Computed values

When an O atom (bonded to 4 In; 3.17 Å from the defect) at interstitial H (charge +1; as a hydroxyl; nearest metals In at 2.6 Å, In at 2.7 Å, In at 2.7 Å, In at 3.0 Å and In at 3.1 Å) in amorphous mixed oxide of indium, gallium and zinc in the atomic proportions 4:1:1 is calculated with DFT (r2SCAN) (remark: not checked against measurements; a learned potential made the glass; without the cell's charged background, about 0.2 eV higher per unit of positive charge; with the core hole its sign may differ), the initial-state ΔBE(O 1s) vs. the O mean in the defect-free film is 0.43 eV and the initial-state O 1s core-level binding energy shift relative to the same atom in the defect-free structure is 0.12 eV. When an O atom (neighbours In at 2.04 Å (which has 4 O), In at 2.12 Å (5 O), In at 2.15 Å (5 O); 2.58 Å from the defect) at an O vacancy (charge +2; the missing O was bonded to 3 In; nearest metals In at 2.4 Å, In at 2.5 Å, In at 3.0 Å, Zn at 3.1 Å and In at 3.2 Å) in amorphous In-Ga-Zn oxide (In:Ga:Zn = 3:1:1) is calculated with DFT (r2SCAN) (remark: not checked against measurements; a learned potential made the glass; without the cell's charged background, about 0.2 eV higher per unit of positive charge; with the core hole its sign may differ), the initial-state ΔBE(O 1s) vs. the O mean in the defect-free film is 0.39 eV and the initial-state O 1s core-level binding energy shift relative to the same atom in the defect-free structure is 0.62 eV. We ran DFT (r2SCAN) on an O atom (bonded to 3 In and 1 Zn; 2.58 Å from the defect) at an O vacancy holding one H (charge -1; as H on metal; the missing O was bonded to 3 In; nearest metals In at 1.9 Å, In at 2.0 Å, In at 2.7 Å, Zn at 3.0 Å and Zn at 3.1 Å) in amorphous indium zinc oxide with an atomic In:Zn ratio of 2:1 (remark: not checked against measurements; a learned potential made the glass; it may ionize in a larger cell; metals trap two of the electrons, and in HSE06 such forms are almost never as stable as charge +1; without the cell's charged background, about 0.2 eV higher per unit of positive charge; with the core hole its sign may differ) and found that its initial-state ΔBE(O 1s) vs. the O mean in the defect-free film is 0.53 eV and its initial-state O 1s core-level binding energy shift relative to the same atom in the defect-free structure is -0.07 eV. We ran DFT (r2SCAN) on an O atom (bonded to 3 Ga; 3.80 Å from the defect) at an O vacancy (charge 0; the missing O was bonded to 3 Ga; nearest metals Ga at 1.6 Å, Ga at 1.7 Å, Ga at 2.1 Å, Zn at 2.8 Å and Ga at 3.0 Å) in amorphous gallium zinc oxide with an atomic Ga:Zn ratio of 5:1 (remark: not checked against measurements; a learned potential made the glass; with the core hole its sign may differ) and found that its initial-state ΔBE(O 1s) vs. the O mean in the defect-free film is 0.14 eV and its initial-state O 1s core-level binding energy shift relative to the same atom in the defect-free structure is 0.14 eV. We ran DFT (r2SCAN) on an O atom (bonded to 1 In and 3 Zn; 2.82 Å from the defect) at two interstitial H from a split H2 (charge 0; as one H on metal and a hydroxyl; the metals nearest to either H are Zn at 1.7 Å, Zn at 1.8 Å, In at 2.7 Å, Zn at 2.7 Å and Zn at 2.7 Å) in amorphous mixed oxide of indium, gallium and zinc in the atomic proportions 5:1:6 (remark: not checked against measurements; a learned potential made the glass; with the core hole its sign may differ) and found that its initial-state ΔBE(O 1s) vs. the O mean in the defect-free film is -0.15 eV and its initial-state O 1s core-level binding energy shift relative to the same atom in the defect-free structure is -0.07 eV. We ran DFT (r2SCAN) on an O atom (bonded to 3 Ga and 1 Zn; to 2 Ga and 1 Zn without the defect; 2.38 Å from the defect) at interstitial H (charge -1; as H on metal; nearest metals Ga at 1.6 Å, Zn at 2.1 Å, In at 2.8 Å, Zn at 3.0 Å and Zn at 3.2 Å) in amorphous In-Ga-Zn oxide (In:Ga:Zn = 1:2:1) (remark: not checked against measurements; a learned potential made the glass; usually not the lowest form at this charge; without the cell's charged background, about 0.2 eV higher per unit of positive charge; with the core hole its sign may differ) and found that its initial-state ΔBE(O 1s) vs. the O mean in the defect-free film is -0.17 eV and its initial-state O 1s core-level binding energy shift relative to the same atom in the defect-free structure is -0.51 eV. When an O atom (bonded to 1 In, 1 Ga and 2 Zn; 3.18 Å from the defect) at two interstitial H from a split H2 (charge 0; as one H on metal and a hydroxyl; the metals nearest to either H are In at 1.9 Å, Zn at 2.4 Å, Zn at 2.4 Å, Zn at 2.5 Å and Zn at 2.5 Å) in amorphous mixed oxide of indium, gallium and zinc in the atomic proportions 2:1:2 is calculated with DFT (r2SCAN) (remark: not checked against measurements; a learned potential made the glass; with the core hole its sign may differ), the initial-state ΔBE(O 1s) vs. the O mean in the defect-free film is 0.53 eV and the initial-state O 1s core-level binding energy shift relative to the same atom in the defect-free structure is 0.29 eV. When an O atom (bonded to 1 Ga and 2 Zn; 3.94 Å from the defect) at interstitial H (charge -1; as a hydroxyl; nearest metals Ga at 2.3 Å, Ga at 2.5 Å, Ga at 2.5 Å, Zn at 3.0 Å and Zn at 3.5 Å) in amorphous gallium zinc oxide with an atomic Ga:Zn ratio of 1:2 is calculated with DFT (r2SCAN) (remark: not checked against measurements; a learned potential made the glass; metals trap two of the electrons, and in HSE06 such forms are almost never as stable as charge +1; without the cell's charged background, about 0.2 eV higher per unit of positive charge; with the core hole its sign may differ), the initial-state ΔBE(O 1s) vs. the O mean in the defect-free film is -0.50 eV and the initial-state O 1s core-level binding energy shift relative to the same atom in the defect-free structure is 0.10 eV. When an O atom (bonded to 4 In and 1 Zn; 2.88 Å from the defect) at an O vacancy with one H 2.3 Å away (charge -1; as H on metal; the missing O was bonded to 2 In and 1 Ga; the metals nearest to the vacant site are Ga at 1.4 Å, In at 1.8 Å, In at 2.2 Å, Ga at 3.3 Å and Zn at 3.5 Å) in a-InGaZnO₄ (cooling rate 3 K/ps) is calculated with DFT (r2SCAN) (remark: not checked against measurements; a learned potential made the glass; metals trap two of the electrons, and in HSE06 such forms are almost never as stable as charge +1; without the cell's charged background, about 0.2 eV higher per unit of positive charge; with the core hole its sign may differ), the initial-state ΔBE(O 1s) vs. the O mean in the defect-free film is 0.09 eV and the initial-state O 1s core-level binding energy shift relative to the same atom in the defect-free structure is 0.02 eV. We ran DFT (r2SCAN) on an O atom (bonded to 2 Ga and 1 Zn; 3.92 Å from the defect) at interstitial H (charge -1; as a hydroxyl; nearest metals Ga at 2.5 Å, Zn at 2.5 Å, Zn at 2.5 Å, Ga at 3.0 Å and Ga at 3.0 Å) in amorphous gallium zinc oxide with an atomic Ga:Zn ratio of 2:1 (remark: not checked against measurements; a learned potential made the glass; metals trap two of the electrons; includes a lasting rearrangement of the glass; without the cell's charged background, about 0.2 eV higher per unit of positive charge; with the core hole its sign may differ) and found that its initial-state ΔBE(O 1s) vs. the O mean in the defect-free film is 0.14 eV and its initial-state O 1s core-level binding energy shift relative to the same atom in the defect-free structure is 0.09 eV. When an O atom (bonded to 4 In; 2.10 Å from the defect) at an O vacancy (charge +2; the missing O was bonded to 4 In; nearest metals In at 2.2 Å, In at 2.3 Å, In at 2.3 Å, In at 2.5 Å and In at 3.6 Å) in amorphous In-Ga oxide (In:Ga = 2:1) is calculated with DFT (r2SCAN) (remark: not checked against measurements; a learned potential made the glass; without the cell's charged background, about 0.2 eV higher per unit of positive charge; with the core hole its sign may differ), the initial-state ΔBE(O 1s) vs. the O mean in the defect-free film is 0.42 eV and the initial-state O 1s core-level binding energy shift relative to the same atom in the defect-free structure is 0.78 eV. When an O atom (bonded to 3 In and 1 Ga; 2.60 Å from the defect) at an O vacancy holding one H (charge -1; as H on metal; the missing O was bonded to 3 In and 1 Ga; nearest metals Ga at 1.7 Å, In at 1.9 Å, In at 2.4 Å, In at 2.5 Å and In at 3.6 Å) in amorphous indium gallium oxide with an atomic In:Ga ratio of 3:1 is calculated with DFT (r2SCAN) (remark: not checked against measurements; a learned potential made the glass; it may ionize in a larger cell; metals trap two of the electrons, and in HSE06 such forms are almost never as stable as charge +1; without the cell's charged background, about 0.2 eV higher per unit of positive charge; with the core hole its sign may differ), the initial-state ΔBE(O 1s) vs. the O mean in the defect-free film is 0.69 eV and the initial-state O 1s core-level binding energy shift relative to the same atom in the defect-free structure is -0.15 eV. We ran DFT (r2SCAN) on an O atom (bonded to 1 In and 3 Zn; 2.81 Å from the defect) at an O vacancy with one H 2.6 Å away (charge -1; as H on metal; the missing O was bonded to 1 Ga and 3 Zn; the metals nearest to the vacant site are Ga at 1.5 Å, Zn at 1.7 Å, Zn at 1.8 Å, Zn at 3.0 Å and Ga at 3.3 Å) in amorphous mixed oxide of indium, gallium and zinc in the atomic proportions 1:3:2 (remark: not checked against measurements; a learned potential made the glass; metals trap two of the electrons, and in HSE06 such forms are almost never as stable as charge +1; without the cell's charged background, about 0.2 eV higher per unit of positive charge; with the core hole its sign may differ) and found that its initial-state ΔBE(O 1s) vs. the O mean in the defect-free film is -0.20 eV and its initial-state O 1s core-level binding energy shift relative to the same atom in the defect-free structure is -0.07 eV. When an O atom (bonded to 4 Zn; 1.91 Å from the defect) at interstitial H (charge +1; as a hydroxyl; nearest metals Zn at 2.4 Å, Zn at 2.5 Å, Zn at 2.6 Å, Zn at 2.8 Å and Zn at 2.8 Å) in amorphous Ga-Zn oxide (Ga:Zn = 1:5) is calculated with DFT (r2SCAN) (remark: not checked against measurements; a learned potential made the glass; without the cell's charged background, about 0.2 eV higher per unit of positive charge; with the core hole its sign may differ), the initial-state ΔBE(O 1s) vs. the O mean in the defect-free film is -0.02 eV and the initial-state O 1s core-level binding energy shift relative to the same atom in the defect-free structure is 0.15 eV. We ran DFT (r2SCAN) on an O atom (bonded to 1 In and 2 Ga; 3.85 Å from the defect) at an O vacancy holding one H (charge -1; as H on metal; the missing O was bonded to 4 Ga; nearest metals Ga at 1.4 Å, Ga at 1.8 Å, Ga at 2.3 Å, Ga at 2.5 Å and Ga at 3.3 Å) in amorphous indium gallium oxide with an atomic In:Ga ratio of 1:5 (remark: not checked against measurements; a learned potential made the glass; it may ionize in a larger cell; metals trap two of the electrons, and in HSE06 such forms are almost never as stable as charge +1; without the cell's charged background, about 0.2 eV higher per unit of positive charge; with the core hole its sign may differ) and found that its initial-state ΔBE(O 1s) vs. the O mean in the defect-free film is 0.57 eV and its initial-state O 1s core-level binding energy shift relative to the same atom in the defect-free structure is -0.10 eV. When an O atom (bonded to 3 In; 3.99 Å from the defect) at interstitial H (charge +1; as a hydroxyl; nearest metals Ga at 2.4 Å, In at 2.8 Å, Ga at 2.8 Å, In at 3.0 Å and Ga at 3.1 Å) in amorphous indium gallium oxide with an atomic In:Ga ratio of 1:2 is calculated with DFT (r2SCAN) (remark: not checked against measurements; a learned potential made the glass; without the cell's charged background, about 0.2 eV higher per unit of positive charge; with the core hole its sign may differ), the initial-state ΔBE(O 1s) vs. the O mean in the defect-free film is 0.25 eV and the initial-state O 1s core-level binding energy shift relative to the same atom in the defect-free structure is 0.07 eV. We ran DFT (r2SCAN) on an O atom (of a hydroxyl; neighbours Zn at 1.98 Å (which has 3 O), Zn at 2.02 Å (4 O), Zn at 2.34 Å (6 O); H at 1.002 Å; 1.0 Å from the defect) at interstitial H (charge -1; as a hydroxyl; nearest metals Zn at 2.4 Å, Zn at 2.5 Å, Zn at 2.7 Å, Zn at 2.8 Å and Zn at 2.8 Å) in amorphous In-Zn oxide (In:Zn = 1:5) (remark: not checked against measurements; a learned potential made the glass; it may ionize in a larger cell; metals trap two of the electrons, and in HSE06 such forms are almost never as stable as charge +1; without the cell's charged background, about 0.2 eV higher per unit of positive charge; with the core hole its sign may differ) and found that its initial-state ΔBE(O 1s) vs. the O mean in the defect-free film is -0.07 eV and its initial-state O 1s core-level binding energy shift relative to the same atom in the defect-free structure is -0.20 eV. When an O atom (bonded to 1 Ga and 2 Zn; 2.52 Å from the defect) at interstitial H (charge -1; as a hydroxyl; nearest metals Zn at 2.3 Å, Zn at 2.4 Å, Ga at 2.5 Å, Ga at 2.6 Å and Zn at 2.7 Å) in amorphous mixed oxide of indium, gallium and zinc in the atomic proportions 2:3:1 is calculated with DFT (r2SCAN) (remark: not checked against measurements; a learned potential made the glass; metals trap two of the electrons, and in HSE06 such forms are almost never as stable as charge +1; without the cell's charged background, about 0.2 eV higher per unit of positive charge; with the core hole its sign may differ), the initial-state ΔBE(O 1s) vs. the O mean in the defect-free film is -0.22 eV and the initial-state O 1s core-level binding energy shift relative to the same atom in the defect-free structure is -0.13 eV. We ran DFT (r2SCAN) on an O atom (bonded to 2 In and 1 Zn; 2.89 Å from the defect) at an O vacancy holding two H (charge +2; as one H on metal and a hydroxyl; the missing O was bonded to 3 In; nearest metals In at 1.9 Å, In at 2.3 Å, In at 2.7 Å, Zn at 3.3 Å and Zn at 3.4 Å) in amorphous indium zinc oxide with an atomic In:Zn ratio of 1:1 (remark: not checked against measurements; a learned potential made the glass; includes a lasting rearrangement of the glass; without the cell's charged background, about 0.2 eV higher per unit of positive charge; with the core hole its sign may differ) and found that its initial-state ΔBE(O 1s) vs. the O mean in the defect-free film is -0.52 eV and its initial-state O 1s core-level binding energy shift relative to the same atom in the defect-free structure is -0.48 eV. When an O atom (bonded to 4 Zn; 3.40 Å from the defect) at interstitial H (charge -1; as a hydroxyl; nearest metals Zn at 2.3 Å, Zn at 2.7 Å, Zn at 2.7 Å, Ga at 2.8 Å and In at 2.8 Å) in amorphous mixed oxide of indium, gallium and zinc in the atomic proportions 1:1:4 is calculated with DFT (r2SCAN) (remark: not checked against measurements; a learned potential made the glass; metals trap two of the electrons, and in HSE06 such forms are almost never as stable as charge +1; includes a lasting rearrangement of the glass; without the cell's charged background, about 0.2 eV higher per unit of positive charge; with the core hole its sign may differ), the initial-state ΔBE(O 1s) vs. the O mean in the defect-free film is 0.71 eV and the initial-state O 1s core-level binding energy shift relative to the same atom in the defect-free structure is 0.63 eV. We ran DFT (r2SCAN) on an O atom (bonded to 2 In and 2 Zn; to 2 In and 1 Zn without the defect; 2.88 Å from the defect) at interstitial H (charge -1; as H on metal; nearest metals In at 1.8 Å, Zn at 2.5 Å, Zn at 2.6 Å, Zn at 2.7 Å and Zn at 3.2 Å) in amorphous indium zinc oxide with an atomic In:Zn ratio of 1:3 (remark: not checked against measurements; a learned potential made the glass; usually not the lowest form at this charge; without the cell's charged background, about 0.2 eV higher per unit of positive charge; with the core hole its sign may differ) and found that its initial-state ΔBE(O 1s) vs. the O mean in the defect-free film is -0.35 eV and its initial-state O 1s core-level binding energy shift relative to the same atom in the defect-free structure is -0.03 eV. We ran DFT (r2SCAN) on an O atom (bonded to 3 Ga and 1 Zn; 2.89 Å from the defect) at an O vacancy (charge +2; the missing O was bonded to 1 In, 2 Ga and 1 Zn; nearest metals In at 2.4 Å, Ga at 2.5 Å, Zn at 2.7 Å, Ga at 2.8 Å and Zn at 3.2 Å) in amorphous mixed oxide of indium, gallium and zinc in the atomic proportions 1:4:1 (remark: not checked against measurements; a learned potential made the glass; includes a lasting rearrangement of the glass; without the cell's charged background, about 0.2 eV higher per unit of positive charge; with the core hole its sign may differ) and found that its initial-state ΔBE(O 1s) vs. the O mean in the defect-free film is 0.13 eV and its initial-state O 1s core-level binding energy shift relative to the same atom in the defect-free structure is 0.02 eV. When an O atom (bonded to 1 In, 1 Ga and 2 Zn; 3.01 Å from the defect) at an O vacancy holding one H (charge -1; as H on metal; the missing O was bonded to 1 In and 3 Zn; nearest metals In at 1.6 Å, Zn at 2.0 Å, Zn at 2.0 Å, Zn at 2.2 Å and Zn at 3.1 Å) in amorphous mixed oxide of indium, gallium and zinc in the atomic proportions 2:1:3 is calculated with DFT (r2SCAN) (remark: not checked against measurements; a learned potential made the glass; it may ionize in a larger cell; metals trap two of the electrons, and in HSE06 such forms are almost never as stable as charge +1; without the cell's charged background, about 0.2 eV higher per unit of positive charge; with the core hole its sign may differ), the initial-state ΔBE(O 1s) vs. the O mean in the defect-free film is 0.47 eV and the initial-state O 1s core-level binding energy shift relative to the same atom in the defect-free structure is 0.02 eV. When an O atom (bonded to 4 Zn; 3.27 Å from the defect) at interstitial H (charge -1; as a hydroxyl; nearest metals Zn at 2.4 Å, Zn at 2.5 Å, Zn at 2.5 Å, Zn at 2.5 Å and In at 3.1 Å) in amorphous indium zinc oxide with an atomic In:Zn ratio of 1:2 is calculated with DFT (r2SCAN) (remark: not checked against measurements; a learned potential made the glass; it may ionize in a larger cell; metals trap two of the electrons, and in HSE06 such forms are almost never as stable as charge +1; includes a lasting rearrangement of the glass; without the cell's charged background, about 0.2 eV higher per unit of positive charge; with the core hole its sign may differ), the initial-state ΔBE(O 1s) vs. the O mean in the defect-free film is 0.33 eV and the initial-state O 1s core-level binding energy shift relative to the same atom in the defect-free structure is 0.26 eV. We ran DFT (r2SCAN) on an O atom (bonded to 3 Ga; 2.88 Å from the defect) at an O vacancy holding one H (charge -1; as H on metal; the missing O was bonded to 3 Ga; nearest metals Ga at 1.9 Å, Ga at 2.0 Å, Ga at 2.2 Å, Ga at 3.0 Å and Ga at 3.2 Å) in amorphous Ga2O3 (remark: not checked against measurements; a learned potential made the glass; metals trap two of the electrons; without the cell's charged background, about 0.2 eV higher per unit of positive charge; with the core hole its sign may differ) and found that its initial-state ΔBE(O 1s) vs. the O mean in the defect-free film is 0.10 eV and its initial-state O 1s core-level binding energy shift relative to the same atom in the defect-free structure is 0.21 eV. We ran DFT (r2SCAN) on an O atom (bonded to 2 In, 1 Ga and 1 Zn; 2.90 Å from the defect) at interstitial H (charge +1; as a hydroxyl; nearest metals In at 2.5 Å, Zn at 2.5 Å, Zn at 2.8 Å, In at 2.9 Å and In at 3.0 Å) in amorphous mixed oxide of indium, gallium and zinc in the atomic proportions 3:2:1 (remark: not checked against measurements; a learned potential made the glass; without the cell's charged background, about 0.2 eV higher per unit of positive charge; with the core hole its sign may differ) and found that its initial-state ΔBE(O 1s) vs. the O mean in the defect-free film is 0.22 eV and its initial-state O 1s core-level binding energy shift relative to the same atom in the defect-free structure is 0.26 eV.